Computed values

| Formula | Case | Functional | Remark | Valence band offset relative to the wurtzite phase (anion-aligned) [eV] | Conduction band minimum relative to that of the wurtzite phase, anion-aligned [eV] |
|---|---|---|---|---|---|
| zinc blende Al0.75Sc0.25N doped with Hf on 12.5% of cation sites, charge-compensated by cation vacancies on 4.17% of cation sites | stress-free, Al28Sc12Hf6N48 SQS supercell, one configuration | HSE06 on r²SCAN+rVV10 geometries | not checked against measurements | 0.44 | -0.65 |
| zinc blende GaN doped with Zr on 18.8% of cation sites, charge-compensated by cation vacancies on 6.25% of cation sites | stress-free, Ga36Zr9N48 SQS supercell, one configuration | HSE06 on r²SCAN+rVV10 geometries | not checked against measurements | 0.07 | -0.06 |
| layered hexagonal Al0.75Sc0.25N doped with 12.5 cat% Y, held flat | stress-free, Al30Sc12Y6N48 SQS supercell, one configuration | HSE06 on r²SCAN+rVV10 geometries | not checked against measurements | 1.17 | -0.54 |
| layered hexagonal (held flat) ZnO with Mg on 25% of the cation sites, with the dopants filling whole columns along c | stress-free, Zn36Mg12O48 cell | HSE06 on r²SCAN+rVV10 geometries | not checked against measurements | 0.27 | 0.09 |
| ZB AlN containing 8.33% magnesium and 8.33% titanium (cation basis) | stress-free, Al40Mg4Ti4N48 SQS supercell, one configuration | HSE06 on r²SCAN+rVV10 geometries | not checked against measurements | 0.21 | 0.02 |
| GaN, layered hexagonal, buckling suppressed by constraint, cation-site dopants Zn (4.17%) and Zr (4.17%) | stress-free, Ga44Zn2Zr2N48 SQS supercell, one configuration | HSE06 on r²SCAN+rVV10 geometries | not checked against measurements | 0.44 | -0.03 |
| zinc blende Al0.83Sc0.17N with Lu on 2.08% of the cation sites | stress-free, one quasi-random Al39Sc8LuN48 cell | HSE06 on r²SCAN+rVV10 geometries | not checked against measurements | -0.03 | -0.99 |
| B1-phase Al0.75Sc0.25N with Gd occupying 2.08% of cation sites | stress-free, Al35Sc12GdN48 SQS supercell, one configuration | HSE06 on r²SCAN+rVV10 geometries | not checked against measurements; 4f levels left out | 1.29 | -0.88 |
| layered hexagonal (held flat) ZnO with Li on 8.33% of the cation sites and Ga on 8.33% of the cation sites | stress-free, one quasi-random Zn40Li4Ga4O48 cell | HSE06 on r²SCAN+rVV10 geometries | not checked against measurements | -0.03 | 0.10 |
| ZB AlN containing 12.5% calcium and 12.5% zirconium (cation basis) | stress-free, Al36Ca6Zr6N48 SQS supercell, one configuration | HSE06 on r²SCAN+rVV10 geometries | not checked against measurements | -0.31 | -0.09 |
| layered hexagonal AlN with buckling suppressed by constraint | fully relaxed cell | HSE06 on r²SCAN+rVV10 geometries | not checked against measurements | 1.19 | 0.33 |
| zinc blende Al0.75Sc0.25N with Gd on 8.33% of the cation sites | stress-free, one quasi-random Al32Sc12Gd4N48 cell | HSE06 on r²SCAN+rVV10 geometries | not checked against measurements; 4f levels left out | -0.07 | -0.68 |
| cubic (zinc blende) Al0.67Sc0.33N with 8.33% cation substitution by Ca and 8.33% anion substitution by O | stress-free, Al28Sc16Ca4N44O4 SQS supercell, one configuration | HSE06 on r²SCAN+rVV10 geometries | not checked against measurements | 0.10 | -0.63 |
| zincblende GaN with 37.5% Sc cation substitution | stress-free, Ga30Sc18N48 SQS supercell, one configuration | HSE06 on r²SCAN+rVV10 geometries | not checked against measurements | -0.18 | -0.14 |
| zincblende GaN with 41.7% In cation substitution | stress-free, Ga28In20N48 SQS supercell, one configuration | HSE06 on r²SCAN+rVV10 geometries | not checked against measurements | 0.01 | -0.17 |
| B1-phase Al0.83Sc0.17N with In occupying 12.5% of cation sites | stress-free, Al34Sc8In6N48 SQS supercell, one configuration | HSE06 on r²SCAN+rVV10 geometries | not checked against measurements | 0.83 | 0.13 |
| layered hexagonal Al0.67Sc0.33N doped with 2.08 cat% Gd, held flat | stress-free, Al31Sc16GdN48 SQS supercell, one configuration | HSE06 on r²SCAN+rVV10 geometries | not checked against measurements; 4f levels left out | 1.29 | -0.71 |
| layered hexagonal (held flat) Al0.67Sc0.33N with compensating vacancies on 4.17% of the cation sites and compensating vacancies on 4.17% of the N sites | stress-free, Al30Sc16N46 SQS supercell, one configuration | HSE06 on r²SCAN+rVV10 geometries | not checked against measurements | 0.54 | -0.25 |
| zincblende ZnO with 4.17% Be cation substitution | stress-free, Zn46Be2O48 SQS supercell, one configuration | HSE06 on r²SCAN+rVV10 geometries | not checked against measurements | 0.00 | -0.11 |